AuCuSeS3 [P21/m], (001) surface, 15.3 Å film by hybrid DFT (HSE06) -> E_vac − E_VBM 5.61 eV
GaIn₄P₄As [Imm2, No. 44], (010)-oriented surface, 8.2 Å film by DFT (PBEsol) -> E_vac − E_VBM 5.10 eV
Sr4PbS5 [I4/m], (110) surface, 20.0 Å film by DFT (PBEsol) -> E_vac − E_VBM 3.97 eV
GaFrS₂ [C2/c, No. 15], (100)-oriented surface, 10.3 Å film by DFT (r2SCAN) -> E_vac − E_VBM 5.15 eV
SrSeO4 [I41/a], (001) surface, 6.1 Å film by hybrid DFT (HSE06) -> E_vac − E_VBM 8.42 eV
Sc₂Se₂Te [Immm, No. 71], (100)-oriented surface, 5.9 Å film by HSEsol -> E_vac − E_VBM 5.14 eV
Sn₃GeO₈ [Immm, No. 71], (010)-oriented surface, 9.9 Å film by DFT (PBEsol) -> E_vac − E_VBM 7.19 eV
Pb₆S₂SeTe₃ [C2/m, No. 12], (010)-oriented surface, 19.7 Å film by DFT (r2SCAN) -> E_vac − E_VBM 4.66 eV
Al₂BP₃ [Imm2, No. 44], (100)-oriented surface, 5.4 Å film by mTASK -> E_vac − E_VBM 5.64 eV
LuSeO₃Cl [Pnma, No. 62], (010)-oriented surface, 3.4 Å film by HISS -> E_vac − E_VBM 8.62 eV
Cd₆SSe₅ [P31m, No. 157], (101̄0)-oriented surface, 12.8 Å film by HSE12s -> E_vac − E_VBM 6.47 eV
YHOS [P2₁/m, No. 11], (010)-oriented surface, 9.7 Å film by optB86b-vdW -> E_vac − E_VBM 5.08 eV
Ca₅SrSe₆ [C2/m, No. 12], (010)-oriented surface, 12.6 Å film by hybrid DFT (HSE06) -> E_vac − E_VBM 4.97 eV
CdCu₂SiS₄ [I4̄2m, No. 121], (100)-oriented surface, 13.5 Å film by r2SCAN+SOC -> E_vac − E_VBM 5.95 eV
rock salt strontium monosulfide [Fm3̄m, No. 225], (001)-oriented surface, 14.9 Å film by AM05 -> E_vac − E_VBM 4.18 eV
SnGe₅ [P2₁/m, No. 11], (010)-oriented surface, 8.2 Å film, hydrogen-capped by hybrid DFT (HSE06) -> E_vac − E_VBM 4.72 eV